1. Bi2SeS2 (#62): r²SCAN+rVV10 shear modulus G 12 GPa, Young's modulus (Y) 33 GPa
2. CdMg4S5 (#160): G₀W₀@r²SCAN smallest direct quasiparticle gap from G0W0 on top of r2SCAN 3.93 eV, difference between the direct and fundamental band gaps (G0W0 from r2SCAN) 0.00 eV
3. FeMnGe (#164): DFT-r2SCAN ρ 7.74 g/cm^3, signed distance to the hull of all other phases (positive above) 97 meV per atom, cohesion energy 3.98 eV atom⁻¹, DOS at EF 0.57 per eV per atom
4. BeZnO2 (#33): DFT-r2SCAN magnetic moment 0.00 μ_B/atom
5. AlDy2S (#63): DFT-r2SCAN ρ 7.00 g/cm^3, signed distance to the hull of all other phases (positive above) 8 meV per atom, DOS at EF 0.43 per eV per atom
6. AuGaI4 (I-4): G0W0 with the Bethe-Salpeter equation (from r²SCAN) calculated G0W0+BSE optical gap 2.96 eV, lowest direct exciton energy (G0W0+BSE) 2.96 eV, calculated Eb of the optical-gap exciton 0.23 eV
7. AlCo3Tc2 (#65), NSP calculation: DFT-r2SCAN ρ 9.22 g/cm^3, cohesion energy 5.02 eV atom⁻¹, DOS at EF 0.893 per eV per atom
8. MgY6Si2S14 (#143): diffusion Monte Carlo on cohesion (with LDA's fixed nodes) cohesive energy E_coh from diffusion quantum Monte Carlo 5.38 eV atom⁻¹
9. Al2Sr2SiO7 (#4): DFT-r2SCAN shear modulus G 57 GPa, Young's modulus (Y) 144 GPa
10. Co3YGeB (#191): DFT-r2SCAN volume 12.4 Å³ per atom
11. (1 0 -1)-oriented CsLi2O3H3 surface (#11): DFT-r2SCAN surface energy γ 0.20 J/m^2
12. yavapaiite-type BaHfP2O8: r²SCAN+rVV10 bulk modulus 64 GPa